1. orthorhombic PdSi [Pnma], 0.2 at.% Pd-rich: PBEsol + dilute-defect thermodynamics (remark: the same calculation in r2SCAN missed its lab check on diffusion in compounds; a lower path may exist) Q$_{eff}$ (E$_{f}$ + E$_{m}$) for diffusion via Pd vacancies, ∥ a, 300 °C 4.14 eV, Q$_{eff}$ ∥ a (300 °C, Pd antisite-vacancy pair, formation + migration) 1.56 eV, Q$_{eff}$ ∥ a (300 °C, Si antisite-vacancy pair, formation + migration) 7.09 eV, effective E$_{a}$ of diffusion by the divacancy mechanism at 300 °C, a direction, sum of formation and migration energies 2.62 eV, effective activation energy for Si interstitial-mediated diffusion along the a axis at 300 °C (formation + migration) 4.49 eV